| formula | case | theory | remark | energy barrier from the initial state to the transition state [eV] | reverse barrier [eV] | reaction energy [eV] |
|---|---|---|---|---|---|---|
| SiO<sub>2</sub> on Si(001), model 3 | Si dangling bond (backed by three Si, a centre of the Pb family) near the interface, 0.9 Å into the Si from interface 1, total charge 0, reaction: Si-H + H′2 → Si-H′ + HH′ | r²SCAN+rVV10 | one path at one site in one model; the same calculation in HSE06 missed its lab check | 2.56 | 2.44 | 0.12 |
| interfacial Ge dangling bond (Si₂Ge back-bonds) at SiO<sub>2</sub> on unstrained Si<sub>0.5</sub>Ge<sub>0.5</sub>(001) | 0.5 Å into the Si0.5Ge0.5 from interface 2, total charge 0, reaction: Ge-H + H′2 → Ge-H′ + HH′ | RPBE | one path at one site in one model; the same calculation in HSE06 missed its lab check | 1.92 | 1.91 | 0.00 |